Computed values

a-In–Ga–Zn–O with cation ratio In:Ga:Zn = 1:3:6, O atom (bonded to 1 In and 3 Zn; 3.62 Å from the defect) at an O vacancy (charge 0; the missing O was bonded to 1 Ga and 3 Zn; nearest metals Zn at 1.5 Å, Zn at 1.6 Å, Zn at 1.9 Å, Ga at 2.6 Å and Zn at 3.1 Å) / LAK on r2SCAN geometries (remark: such values missed their lab check; a learned potential made the glass; includes a lasting rearrangement of the glass) / C_Q (e²qQ/h) of ¹⁷O: -1.83 MHz